Relaxed structures from a DFT study of the reaction AsH2* → AsH* + H* (decomposition of an adsorbed fragment; the group's H moves to a surface Si atom that is two bonds from its site, and its As atom bonds to a surface Ge atom that is two bonds from its site) at the two atoms of one dimer (Si-AsH2 and Si-H) on otherwise clean Si0.5Ge0.5(001)-2×1, strained to the lattice of Si (−2.0%)

They can include metastable forms and reference structures, such as a clean host or a free molecule. Learned potentials proposed many of the starting structures, and made any amorphous part.

A slab (AsGe55H35Si57), relaxed in r2SCAN+rVV10 with the first 64 atoms held:
148
Lattice="15.3748 0 0 0 15.3748 0 0 0 25" pbc="T T F"
H 1.922 0.803 6.033
H 5.766 0.766 6
H 9.609 0.803 6.033
H 13.453 0.766 6
H 1.922 3.04 6.033
H 9.609 3.04 6.033
H 5.766 3.078 6
H 13.453 3.078 6
H 1.922 4.647 6.033
H 5.766 4.647 6.033
H 9.609 4.61 6
H 13.453 4.61 6
H 1.922 6.884 6.033
H 5.766 6.884 6.033
H 9.609 6.921 6
H 13.453 6.921 6
H 1.922 8.453 6
H 5.766 8.453 6
H 9.609 8.453 6
H 13.453 8.491 6.033
H 13.453 10.728 6.033
H 1.922 10.765 6
H 5.766 10.765 6
H 9.609 10.765 6
H 1.922 12.335 6.033
H 5.766 12.335 6.033
H 9.609 12.297 6
H 13.453 12.335 6.033
H 1.922 14.571 6.033
H 5.766 14.571 6.033
H 9.609 14.609 6
H 13.453 14.571 6.033
Si 1.922 1.922 7.018
Ge 5.766 1.922 7.018
Si 9.609 1.922 7.018
Ge 13.453 1.922 7.018
Si 1.922 5.766 7.018
Si 5.766 5.766 7.018
Ge 9.609 5.766 7.018
Ge 13.453 5.766 7.018
Ge 1.922 9.609 7.018
Ge 5.766 9.609 7.018
Ge 9.609 9.609 7.018
Si 13.453 9.609 7.018
Si 1.922 13.453 7.018
Si 5.766 13.453 7.018
Ge 9.609 13.453 7.018
Si 13.453 13.453 7.018
Si 0 1.922 8.424
Ge 3.844 1.922 8.424
Si 7.687 1.922 8.424
Ge 11.531 1.922 8.424
Ge 0 5.766 8.424
Si 3.844 5.766 8.424
Ge 7.687 5.766 8.424
Ge 11.531 5.766 8.424
Ge 0 9.609 8.424
Si 3.844 9.609 8.424
Si 7.687 9.609 8.424
Si 11.531 9.609 8.424
Ge 0 13.453 8.424
Ge 3.844 13.453 8.424
Si 7.687 13.453 8.424
Si 11.531 13.453 8.424
Si 15.304 0.028 9.822
Ge 7.666 3.817 9.834
Si 11.555 3.848 9.841
Ge 15.296 3.818 9.848
Si 3.881 3.879 9.812
Ge 3.86 7.684 9.799
Ge 7.677 7.712 9.834
Ge 11.56 7.699 9.818
Si 15.355 7.685 9.813
Si 0 11.532 9.821
Ge 3.886 11.506 9.835
Si 7.711 11.535 9.763
Si 11.574 11.549 9.75
Si 7.674 15.371 9.803
Ge 11.518 15.334 9.884
Ge 3.842 15.371 9.891
Si 9.654 11.581 11.043
Si 1.897 7.738 11.1
Si 9.629 7.695 11.133
Si 1.917 11.521 11.134
Si 1.837 0.043 11.153
Ge 1.933 3.823 11.164
Ge 9.623 3.831 11.216
Si 9.536 15.312 11.216
Ge 5.754 3.844 11.332
Si 13.401 3.805 11.307
Ge 5.754 7.691 11.327
Ge 13.489 7.702 11.298
Ge 5.845 11.554 11.279
Ge 13.466 11.561 11.253
Ge 5.804 15.348 11.348
Si 13.45 15.364 11.317
Si 9.759 9.655 12.291
Si 9.579 1.867 12.532
Ge 1.98 5.85 12.52
Si 2.01 9.61 12.467
Ge 1.909 13.461 12.51
Si 1.905 1.904 12.56
Ge 9.595 5.832 12.599
Si 9.544 13.373 12.551
Si 13.4 1.906 12.706
Si 13.439 9.638 12.684
Si 13.451 13.463 12.732
Ge 5.738 1.916 12.827
Ge 13.38 5.733 12.756
Ge 5.804 5.772 12.832
Ge 5.804 9.638 12.755
Ge 5.856 13.42 12.871
Si 7.978 9.674 13.704
Si 0.064 9.637 13.907
Si 0.023 5.702 14.04
Si 3.767 9.697 14.037
Ge 11.447 9.714 13.985
Ge 11.443 13.247 14.044
Ge 15.37 1.793 14.081
Si 3.699 1.996 14.089
Ge 11.431 2.03 14.079
Si 3.769 13.3 14.071
Si 0.029 13.525 14.073
Ge 7.795 1.761 14.15
Ge 3.775 5.681 14.168
Ge 11.4 5.736 14.212
Si 7.865 13.361 14.232
Ge 7.761 5.949 14.307
Si 1.042 3.764 14.836
Si 0.932 7.68 14.759
Si 1.049 11.568 14.775
Ge 2.864 15.312 14.903
Ge 10.535 15.309 14.884
Ge 8.746 3.835 15.039
Si 3.255 7.747 15.242
Si 10.863 7.805 15.279
Si 8.48 8.068 15.293
Si 8.534 11.294 15.264
Ge 3.302 11.491 15.641
Si 8.268 15.258 15.626
Ge 3.28 3.78 15.725
Si 11.05 3.827 15.664
Ge 11.002 11.448 15.72
Ge 0.477 15.305 15.705
H 6.291 9.651 16.364
H 3.485 7.837 16.714
H 11.416 7.918 16.661
As 7.685 9.687 16.999

A slab (AsGe55H35Si57), relaxed in r2SCAN+rVV10 with the first 64 atoms held:
148
Lattice="15.3748 0 0 0 15.3748 0 0 0 25" pbc="T T F"
H 1.922 0.803 6.033
H 5.766 0.766 6
H 9.609 0.803 6.033
H 13.453 0.766 6
H 1.922 3.04 6.033
H 9.609 3.04 6.033
H 5.766 3.078 6
H 13.453 3.078 6
H 1.922 4.647 6.033
H 5.766 4.647 6.033
H 9.609 4.61 6
H 13.453 4.61 6
H 1.922 6.884 6.033
H 5.766 6.884 6.033
H 9.609 6.921 6
H 13.453 6.921 6
H 1.922 8.453 6
H 5.766 8.453 6
H 9.609 8.453 6
H 13.453 8.491 6.033
H 13.453 10.728 6.033
H 1.922 10.765 6
H 5.766 10.765 6
H 9.609 10.765 6
H 1.922 12.335 6.033
H 5.766 12.335 6.033
H 9.609 12.297 6
H 13.453 12.335 6.033
H 1.922 14.571 6.033
H 5.766 14.571 6.033
H 9.609 14.609 6
H 13.453 14.571 6.033
Si 1.922 1.922 7.018
Ge 5.766 1.922 7.018
Si 9.609 1.922 7.018
Ge 13.453 1.922 7.018
Si 1.922 5.766 7.018
Si 5.766 5.766 7.018
Ge 9.609 5.766 7.018
Ge 13.453 5.766 7.018
Ge 1.922 9.609 7.018
Ge 5.766 9.609 7.018
Ge 9.609 9.609 7.018
Si 13.453 9.609 7.018
Si 1.922 13.453 7.018
Si 5.766 13.453 7.018
Ge 9.609 13.453 7.018
Si 13.453 13.453 7.018
Si 0 1.922 8.424
Ge 3.844 1.922 8.424
Si 7.687 1.922 8.424
Ge 11.531 1.922 8.424
Ge 0 5.766 8.424
Si 3.844 5.766 8.424
Ge 7.687 5.766 8.424
Ge 11.531 5.766 8.424
Ge 0 9.609 8.424
Si 3.844 9.609 8.424
Si 7.687 9.609 8.424
Si 11.531 9.609 8.424
Ge 0 13.453 8.424
Ge 3.844 13.453 8.424
Si 7.687 13.453 8.424
Si 11.531 13.453 8.424
Si 15.312 0.024 9.813
Ge 7.661 3.819 9.836
Ge 15.317 3.817 9.844
Si 3.889 3.871 9.792
Si 11.578 3.853 9.844
Ge 3.822 7.683 9.807
Ge 7.668 7.708 9.843
Ge 11.568 7.697 9.828
Si 15.356 7.686 9.818
Si 0 11.534 9.817
Ge 3.881 11.51 9.828
Si 7.705 11.533 9.768
Si 11.589 11.547 9.758
Si 7.672 15.373 9.808
Ge 11.518 15.339 9.886
Ge 3.835 15.367 9.879
Si 9.657 11.579 11.036
Si 1.843 0.02 11.146
Ge 1.966 3.811 11.14
Si 1.874 7.717 11.143
Si 9.626 7.697 11.141
Si 1.917 11.51 11.119
Ge 9.63 3.833 11.199
Si 9.532 15.316 11.23
Ge 5.745 3.849 11.329
Si 13.425 3.838 11.315
Ge 5.725 7.702 11.311
Ge 13.494 7.723 11.31
Ge 5.833 11.545 11.281
Ge 13.48 11.549 11.273
Ge 5.791 15.335 11.333
Si 13.458 15.363 11.299
Si 9.749 9.659 12.299
Si 1.914 1.891 12.515
Si 9.591 1.891 12.544
Ge 1.904 5.783 12.531
Si 1.931 9.627 12.472
Ge 1.897 13.443 12.5
Ge 9.598 5.811 12.603
Si 9.538 13.369 12.554
Si 13.456 1.913 12.667
Si 13.497 9.641 12.737
Si 13.468 13.473 12.727
Ge 5.687 1.904 12.797
Ge 5.736 5.793 12.82
Ge 13.483 5.764 12.782
Ge 5.763 9.627 12.765
Ge 5.818 13.414 12.867
Si 7.952 9.682 13.694
Ge 0.041 1.873 14.037
Ge 11.494 1.938 14.033
Si 0.114 9.56 13.986
Si 3.71 9.705 14.037
Ge 11.458 9.718 13.971
Ge 11.457 13.222 14.032
Ge 7.737 1.761 14.118
Si 3.668 1.986 14.077
Si 0.088 5.932 14.128
Si 3.741 13.264 14.081
Si 0.034 13.575 14.074
Ge 3.739 5.638 14.212
Ge 11.462 5.837 14.156
Si 7.836 13.339 14.212
Ge 7.708 5.993 14.26
Si 0.946 3.905 14.84
Si 2.805 7.708 14.815
Si 0.951 11.576 14.783
Ge 2.847 15.295 14.885
Ge 10.53 15.269 14.878
Ge 8.476 3.85 15.093
Si 10.899 3.845 15.318
Si 10.838 7.836 15.29
Si 8.459 8.077 15.288
Si 8.518 11.291 15.264
Si 0.579 7.79 15.518
Si 8.253 15.259 15.568
Ge 0.467 0.003 15.689
Ge 3.204 3.74 15.745
Ge 10.985 11.44 15.721
Ge 3.224 11.482 15.667
H 6.268 9.658 16.358
H 11.319 3.764 16.745
H 11.394 7.918 16.671
As 7.659 9.687 16.996

A slab (AsGe55H35Si57), relaxed in r2SCAN+rVV10 with the first 64 atoms held:
148
Lattice="15.3748 0 0 0 15.3748 0 0 0 25" pbc="T T F"
H 1.922 0.803 6.033
H 5.766 0.766 6
H 9.609 0.803 6.033
H 13.453 0.766 6
H 1.922 3.04 6.033
H 9.609 3.04 6.033
H 5.766 3.078 6
H 13.453 3.078 6
H 1.922 4.647 6.033
H 5.766 4.647 6.033
H 9.609 4.61 6
H 13.453 4.61 6
H 1.922 6.884 6.033
H 5.766 6.884 6.033
H 9.609 6.922 6
H 13.453 6.922 6
H 1.922 8.453 6
H 5.766 8.453 6
H 9.609 8.453 6
H 13.453 8.491 6.033
H 13.453 10.728 6.033
H 1.922 10.765 6
H 5.766 10.765 6
H 9.609 10.765 6
H 1.922 12.335 6.033
H 5.766 12.335 6.033
H 9.609 12.297 6
H 13.453 12.335 6.033
H 1.922 14.571 6.033
H 5.766 14.571 6.033
H 9.609 14.609 6
H 13.453 14.571 6.033
Si 1.922 1.922 7.018
Ge 5.766 1.922 7.018
Si 9.609 1.922 7.018
Ge 13.453 1.922 7.018
Si 1.922 5.766 7.018
Si 5.766 5.766 7.018
Ge 9.609 5.766 7.018
Ge 13.453 5.766 7.018
Ge 1.922 9.609 7.018
Ge 5.766 9.609 7.018
Ge 9.609 9.609 7.018
Si 13.453 9.609 7.018
Si 1.922 13.453 7.018
Si 5.766 13.453 7.018
Ge 9.609 13.453 7.018
Si 13.453 13.453 7.018
Si 0 1.922 8.424
Ge 3.844 1.922 8.424
Si 7.687 1.922 8.424
Ge 11.531 1.922 8.424
Ge 0 5.766 8.424
Si 3.844 5.766 8.424
Ge 7.687 5.766 8.424
Ge 11.531 5.766 8.424
Ge 0 9.609 8.424
Si 3.844 9.609 8.424
Si 7.687 9.609 8.424
Si 11.531 9.609 8.424
Ge 0 13.453 8.424
Ge 3.844 13.453 8.424
Si 7.687 13.453 8.424
Si 11.531 13.453 8.424
Si 7.668 0.004 9.804
Si 15.312 0.029 9.816
Ge 7.67 3.813 9.827
Si 11.627 3.829 9.804
Ge 15.342 3.813 9.842
Si 3.887 3.859 9.776
Ge 3.821 7.696 9.807
Ge 7.663 7.717 9.839
Ge 11.568 7.737 9.823
Si 15.354 7.69 9.821
Ge 3.881 11.499 9.845
Si 7.698 11.524 9.784
Si 11.534 11.523 9.801
Si 15.353 11.532 9.822
Ge 3.838 0.001 9.883
Ge 11.521 15.351 9.882
Si 1.844 0.025 11.147
Ge 1.985 3.813 11.148
Ge 9.691 3.756 11.107
Si 1.874 7.714 11.144
Si 9.624 7.771 11.129
Si 1.9 11.511 11.118
Si 9.597 11.502 11.141
Si 9.534 0.007 11.213
Si 13.455 0.004 11.305
Ge 5.731 3.81 11.293
Si 13.453 3.821 11.298
Ge 5.723 7.72 11.314
Ge 13.49 7.728 11.313
Ge 5.843 11.513 11.318
Ge 13.451 11.539 11.291
Ge 5.795 15.372 11.342
Ge 9.781 5.786 12.33
Si 1.912 1.892 12.523
Ge 1.953 5.788 12.544
Si 1.893 9.628 12.466
Ge 1.898 13.445 12.496
Si 9.575 13.419 12.481
Si 9.53 1.921 12.594
Si 9.579 9.609 12.557
Si 13.435 1.922 12.689
Ge 13.541 5.746 12.743
Ge 5.727 5.762 12.72
Si 13.48 13.483 12.721
Si 13.457 9.634 12.771
Ge 5.786 13.43 12.828
Ge 5.733 1.924 12.855
Ge 5.764 9.604 12.855
Ge 7.894 5.773 13.734
Ge 0.035 1.865 14.045
Ge 11.498 5.792 14.038
Si 0.091 9.54 14.004
Si 3.663 9.698 14.029
Ge 11.453 13.312 14.009
Si 3.676 1.99 14.078
Ge 11.454 1.996 14.052
Si 0.119 5.912 14.117
Ge 11.423 9.658 14.074
Si 3.733 13.27 14.086
Si 7.834 13.509 14.094
Si 0.038 13.567 14.075
Ge 3.804 5.632 14.233
Si 7.785 9.495 14.192
Ge 7.765 1.902 14.259
Si 0.964 3.889 14.846
Si 2.808 7.686 14.814
Si 0.939 11.559 14.782
Si 8.742 11.512 14.889
Ge 2.846 15.306 14.889
Ge 10.498 15.335 14.902
Si 10.84 3.917 15.316
Si 8.468 7.461 15.295
Si 10.844 7.689 15.286
Ge 8.413 4.08 15.378
Si 0.581 7.761 15.525
Si 8.234 15.303 15.627
Ge 3.21 11.477 15.664
Ge 11.027 11.52 15.703
Ge 0.465 15.369 15.694
Ge 3.221 3.734 15.752
H 11.449 3.897 16.677
H 11.379 7.67 16.679
As 7.59 5.903 16.997
H 8.799 5.94 17.925

A slab (AsGe55H35Si57), relaxed in r2SCAN+rVV10 with the first 64 atoms held:
148
Lattice="15.3748 0 0 0 15.3748 0 0 0 25" pbc="T T F"
H 1.922 0.803 6.033
H 5.766 0.766 6
H 9.609 0.803 6.033
H 13.453 0.766 6
H 1.922 3.04 6.033
H 9.609 3.04 6.033
H 5.766 3.078 6
H 13.453 3.078 6
H 1.922 4.647 6.033
H 5.766 4.647 6.033
H 9.609 4.61 6
H 13.453 4.61 6
H 1.922 6.884 6.033
H 5.766 6.884 6.033
H 9.609 6.922 6
H 13.453 6.922 6
H 1.922 8.453 6
H 5.766 8.453 6
H 9.609 8.453 6
H 13.453 8.491 6.033
H 13.453 10.728 6.033
H 1.922 10.765 6
H 5.766 10.765 6
H 9.609 10.765 6
H 1.922 12.335 6.033
H 5.766 12.335 6.033
H 9.609 12.297 6
H 13.453 12.335 6.033
H 1.922 14.571 6.033
H 5.766 14.571 6.033
H 9.609 14.609 6
H 13.453 14.571 6.033
Si 1.922 1.922 7.018
Ge 5.766 1.922 7.018
Si 9.609 1.922 7.018
Ge 13.453 1.922 7.018
Si 1.922 5.766 7.018
Si 5.766 5.766 7.018
Ge 9.609 5.766 7.018
Ge 13.453 5.766 7.018
Ge 1.922 9.609 7.018
Ge 5.766 9.609 7.018
Ge 9.609 9.609 7.018
Si 13.453 9.609 7.018
Si 1.922 13.453 7.018
Si 5.766 13.453 7.018
Ge 9.609 13.453 7.018
Si 13.453 13.453 7.018
Si 0 1.922 8.424
Ge 3.844 1.922 8.424
Si 7.687 1.922 8.424
Ge 11.531 1.922 8.424
Ge 0 5.766 8.424
Si 3.844 5.766 8.424
Ge 7.687 5.766 8.424
Ge 11.531 5.766 8.424
Ge 0 9.609 8.424
Si 3.844 9.609 8.424
Si 7.687 9.609 8.424
Si 11.531 9.609 8.424
Ge 0 13.453 8.424
Ge 3.844 13.453 8.424
Si 7.687 13.453 8.424
Si 11.531 13.453 8.424
Si 7.668 0.004 9.804
Si 15.311 0.029 9.816
Ge 7.67 3.813 9.826
Si 11.628 3.829 9.803
Ge 15.342 3.813 9.843
Si 3.888 3.859 9.777
Ge 3.822 7.696 9.809
Ge 7.664 7.717 9.839
Ge 11.568 7.738 9.823
Si 15.354 7.69 9.821
Ge 3.88 11.499 9.845
Si 7.698 11.524 9.784
Si 11.535 11.523 9.801
Si 15.352 11.531 9.823
Ge 3.837 0.001 9.882
Ge 11.521 15.351 9.882
Si 1.843 0.025 11.147
Ge 1.986 3.813 11.148
Ge 9.691 3.755 11.104
Si 1.874 7.714 11.145
Si 9.625 7.77 11.127
Si 1.899 11.511 11.118
Si 9.598 11.502 11.14
Si 9.534 0.005 11.212
Si 13.454 0.005 11.306
Ge 5.732 3.812 11.295
Si 13.453 3.822 11.299
Ge 5.724 7.718 11.316
Ge 13.49 7.728 11.314
Ge 5.843 11.513 11.317
Ge 13.45 11.538 11.292
Ge 5.795 15.372 11.341
Ge 9.78 5.784 12.324
Si 1.912 1.892 12.523
Ge 1.952 5.787 12.545
Si 1.892 9.628 12.466
Ge 1.897 13.445 12.497
Si 9.574 13.418 12.483
Si 9.531 1.92 12.592
Si 9.579 9.609 12.554
Si 13.434 1.924 12.691
Ge 13.538 5.746 12.745
Ge 5.732 5.762 12.726
Si 13.48 13.483 12.721
Si 13.455 9.633 12.772
Ge 5.785 13.43 12.828
Ge 5.733 1.924 12.854
Ge 5.762 9.605 12.854
Ge 7.9 5.772 13.738
Ge 0.035 1.866 14.046
Ge 11.494 5.791 14.035
Si 0.09 9.541 14.004
Si 3.662 9.699 14.029
Ge 11.454 13.313 14.01
Si 3.676 1.989 14.078
Ge 11.452 1.999 14.053
Si 0.118 5.912 14.117
Ge 11.419 9.656 14.075
Si 3.733 13.27 14.086
Si 7.832 13.511 14.094
Si 0.038 13.568 14.075
Ge 3.804 5.633 14.233
Si 7.786 9.502 14.186
Ge 7.766 1.898 14.256
Si 0.962 3.89 14.847
Si 2.808 7.687 14.813
Si 0.938 11.56 14.783
Si 8.743 11.517 14.89
Ge 2.845 15.306 14.891
Ge 10.498 15.336 14.902
Si 10.831 3.92 15.316
Si 8.454 7.465 15.289
Si 10.833 7.686 15.284
Ge 8.403 4.081 15.38
Si 0.581 7.762 15.524
Si 8.234 15.303 15.629
Ge 3.209 11.477 15.665
Ge 11.027 11.52 15.703
Ge 0.464 15.369 15.694
Ge 3.22 3.734 15.75
H 6.342 5.895 16.613
H 11.451 3.902 16.672
H 11.374 7.665 16.675
As 7.786 5.91 17.113

A slab (AsGe55H35Si57), relaxed in r2SCAN+rVV10 with the first 64 atoms held:
148
Lattice="15.3748 0 0 0 15.3748 0 0 0 25" pbc="T T F"
H 1.922 0.803 6.033
H 5.766 0.766 6
H 9.609 0.803 6.033
H 13.453 0.766 6
H 1.922 3.04 6.033
H 9.609 3.04 6.033
H 5.766 3.078 6
H 13.453 3.078 6
H 1.922 4.647 6.033
H 5.766 4.647 6.033
H 9.609 4.61 6
H 13.453 4.61 6
H 1.922 6.884 6.033
H 5.766 6.884 6.033
H 9.609 6.922 6
H 13.453 6.922 6
H 1.922 8.453 6
H 5.766 8.453 6
H 9.609 8.453 6
H 13.453 8.491 6.033
H 13.453 10.728 6.033
H 1.922 10.765 6
H 5.766 10.765 6
H 9.609 10.765 6
H 1.922 12.335 6.033
H 5.766 12.335 6.033
H 9.609 12.297 6
H 13.453 12.335 6.033
H 1.922 14.571 6.033
H 5.766 14.571 6.033
H 9.609 14.609 6
H 13.453 14.571 6.033
Si 1.922 1.922 7.018
Ge 5.766 1.922 7.018
Si 9.609 1.922 7.018
Ge 13.453 1.922 7.018
Si 1.922 5.766 7.018
Si 5.766 5.766 7.018
Ge 9.609 5.766 7.018
Ge 13.453 5.766 7.018
Ge 1.922 9.609 7.018
Ge 5.766 9.609 7.018
Ge 9.609 9.609 7.018
Si 13.453 9.609 7.018
Si 1.922 13.453 7.018
Si 5.766 13.453 7.018
Ge 9.609 13.453 7.018
Si 13.453 13.453 7.018
Si 0 1.922 8.424
Ge 3.844 1.922 8.424
Si 7.687 1.922 8.424
Ge 11.531 1.922 8.424
Ge 0 5.766 8.424
Si 3.844 5.766 8.424
Ge 7.687 5.766 8.424
Ge 11.531 5.766 8.424
Ge 0 9.609 8.424
Si 3.844 9.609 8.424
Si 7.687 9.609 8.424
Si 11.531 9.609 8.424
Ge 0 13.453 8.424
Ge 3.844 13.453 8.424
Si 7.687 13.453 8.424
Si 11.531 13.453 8.424
Si 15.312 0.029 9.816
Ge 7.673 3.818 9.844
Si 3.895 3.872 9.798
Ge 3.824 7.681 9.811
Ge 7.66 7.711 9.836
Ge 11.566 7.701 9.824
Si 15.355 7.682 9.821
Si 0.002 11.535 9.814
Ge 3.879 11.51 9.827
Si 7.699 11.532 9.765
Si 11.582 11.546 9.756
Si 7.666 15.372 9.801
Ge 15.315 3.817 9.851
Si 11.577 3.854 9.852
Ge 11.523 15.337 9.878
Ge 3.837 15.37 9.882
Si 9.649 11.571 11.035
Si 1.844 0.028 11.148
Ge 1.969 3.813 11.143
Si 1.875 7.714 11.144
Si 9.619 7.681 11.122
Si 1.915 11.512 11.121
Ge 9.639 3.832 11.221
Si 9.535 15.328 11.2
Si 13.454 0.011 11.304
Ge 5.753 3.848 11.337
Si 13.423 3.838 11.328
Ge 5.727 7.682 11.32
Ge 13.49 7.697 11.313
Ge 5.831 11.547 11.281
Ge 13.477 11.552 11.264
Ge 5.794 15.354 11.341
Si 9.724 9.642 12.286
Si 1.913 1.896 12.524
Si 9.578 1.865 12.545
Ge 1.903 5.785 12.536
Si 1.933 9.627 12.469
Ge 1.897 13.448 12.496
Si 9.519 13.38 12.514
Ge 9.593 5.833 12.609
Si 13.424 1.923 12.701
Si 13.535 9.635 12.707
Si 13.494 13.481 12.707
Ge 5.711 1.915 12.826
Ge 5.76 5.781 12.846
Ge 13.452 5.752 12.816
Ge 5.748 9.621 12.753
Ge 5.807 13.424 12.858
Si 7.93 9.647 13.695
Ge 11.485 9.589 13.905
Ge 0.033 1.875 14.041
Si 0.125 9.551 13.994
Si 3.706 9.701 14.038
Ge 11.448 13.405 13.959
Ge 7.775 1.78 14.144
Si 3.674 1.994 14.086
Ge 11.453 2.068 14.083
Si 0.082 5.922 14.127
Si 3.735 13.274 14.079
Si 0.041 13.576 14.079
Ge 3.745 5.632 14.216
Ge 11.419 5.746 14.203
Si 7.828 13.415 14.195
Ge 7.738 5.945 14.302
Si 2.806 7.7 14.816
Si 0.955 11.572 14.78
Ge 10.495 0.019 14.92
Si 0.944 3.901 14.851
Ge 2.845 15.306 14.889
Ge 8.74 3.845 15.036
Si 8.383 11.318 15.234
Si 10.84 7.785 15.301
Si 8.463 8.061 15.299
Ge 10.807 11.466 15.269
Si 0.58 7.777 15.522
Si 8.223 15.278 15.636
Ge 0.464 0.007 15.693
Si 11.041 3.854 15.664
Ge 3.227 11.485 15.663
Ge 3.201 3.742 15.755
H 6.31 9.666 16.477
H 11.402 7.951 16.674
H 11.433 11.455 16.671
As 7.737 9.704 17.026

A slab (AsGe55H35Si57), relaxed in r2SCAN+rVV10 with the first 64 atoms held:
148
Lattice="15.3748 0 0 0 15.3748 0 0 0 25" pbc="T T F"
H 1.922 0.803 6.033
H 5.766 0.766 6
H 9.609 0.803 6.033
H 13.453 0.766 6
H 1.922 3.04 6.033
H 9.609 3.04 6.033
H 5.766 3.078 6
H 13.453 3.078 6
H 1.922 4.647 6.033
H 5.766 4.647 6.033
H 9.609 4.61 6
H 13.453 4.61 6
H 1.922 6.884 6.033
H 5.766 6.884 6.033
H 9.609 6.922 6
H 13.453 6.922 6
H 1.922 8.453 6
H 5.766 8.453 6
H 9.609 8.453 6
H 13.453 8.491 6.033
H 13.453 10.728 6.033
H 1.922 10.765 6
H 5.766 10.765 6
H 9.609 10.765 6
H 1.922 12.335 6.033
H 5.766 12.335 6.033
H 9.609 12.297 6
H 13.453 12.335 6.033
H 1.922 14.571 6.033
H 5.766 14.571 6.033
H 9.609 14.609 6
H 13.453 14.571 6.033
Si 1.922 1.922 7.018
Ge 5.766 1.922 7.018
Si 9.609 1.922 7.018
Ge 13.453 1.922 7.018
Si 1.922 5.766 7.018
Si 5.766 5.766 7.018
Ge 9.609 5.766 7.018
Ge 13.453 5.766 7.018
Ge 1.922 9.609 7.018
Ge 5.766 9.609 7.018
Ge 9.609 9.609 7.018
Si 13.453 9.609 7.018
Si 1.922 13.453 7.018
Si 5.766 13.453 7.018
Ge 9.609 13.453 7.018
Si 13.453 13.453 7.018
Si 0 1.922 8.424
Ge 3.844 1.922 8.424
Si 7.687 1.922 8.424
Ge 11.531 1.922 8.424
Ge 0 5.766 8.424
Si 3.844 5.766 8.424
Ge 7.687 5.766 8.424
Ge 11.531 5.766 8.424
Ge 0 9.609 8.424
Si 3.844 9.609 8.424
Si 7.687 9.609 8.424
Si 11.531 9.609 8.424
Ge 0 13.453 8.424
Ge 3.844 13.453 8.424
Si 7.687 13.453 8.424
Si 11.531 13.453 8.424
Si 15.312 0.029 9.816
Ge 7.673 3.818 9.844
Si 3.895 3.872 9.798
Ge 3.823 7.681 9.81
Ge 7.66 7.711 9.837
Ge 11.565 7.702 9.825
Si 15.356 7.682 9.82
Si 0.002 11.535 9.814
Ge 3.877 11.51 9.827
Si 7.699 11.531 9.765
Si 11.582 11.546 9.757
Si 7.666 15.372 9.801
Ge 15.315 3.817 9.851
Si 11.577 3.854 9.852
Ge 11.523 15.337 9.878
Ge 3.838 15.37 9.882
Si 9.649 11.571 11.037
Si 1.844 0.029 11.147
Ge 1.969 3.813 11.143
Si 1.875 7.715 11.145
Si 9.619 7.681 11.125
Si 1.915 11.512 11.121
Ge 9.639 3.832 11.221
Si 9.535 15.327 11.201
Si 13.455 0.012 11.303
Ge 5.754 3.848 11.337
Si 13.424 3.837 11.327
Ge 5.726 7.679 11.318
Ge 13.49 7.696 11.313
Ge 5.829 11.548 11.279
Ge 13.477 11.553 11.264
Ge 5.794 15.354 11.341
Si 9.727 9.642 12.291
Si 1.914 1.896 12.523
Si 9.578 1.865 12.544
Ge 1.905 5.785 12.537
Si 1.935 9.628 12.47
Ge 1.897 13.448 12.496
Si 9.518 13.38 12.516
Ge 9.593 5.832 12.611
Si 13.424 1.923 12.701
Ge 5.744 9.62 12.747
Si 13.539 9.635 12.705
Si 13.496 13.483 12.706
Ge 5.712 1.915 12.826
Ge 5.761 5.78 12.846
Ge 13.453 5.751 12.816
Ge 5.806 13.424 12.857
Si 7.926 9.647 13.689
Ge 11.491 9.589 13.908
Ge 0.033 1.875 14.041
Si 0.128 9.552 13.994
Si 3.707 9.701 14.04
Ge 11.449 13.407 13.959
Ge 7.775 1.781 14.143
Si 3.674 1.994 14.085
Ge 11.452 2.068 14.083
Si 0.083 5.923 14.127
Si 3.735 13.272 14.079
Si 0.041 13.577 14.08
Ge 3.746 5.632 14.216
Ge 11.421 5.743 14.203
Si 7.826 13.41 14.196
Ge 7.737 5.951 14.303
Si 2.809 7.701 14.819
Si 0.959 11.573 14.779
Ge 10.494 0.02 14.92
Si 0.945 3.901 14.85
Ge 2.846 15.305 14.888
Ge 8.738 3.847 15.035
Si 8.391 11.316 15.237
Si 10.85 7.782 15.302
Si 8.473 8.064 15.301
Ge 10.814 11.467 15.27
Si 0.582 7.778 15.523
Si 8.222 15.277 15.634
Ge 0.466 0.007 15.693
Si 11.039 3.853 15.665
Ge 3.23 11.485 15.666
Ge 3.202 3.742 15.754
H 11.404 7.946 16.678
H 11.432 11.457 16.675
As 7.499 9.692 16.872
H 8.612 9.725 17.91
